When triclinic LiGa2IBr6 (space group P1) is calculated with r2SCAN+rVV10, the bulk modulus is 8 GPa.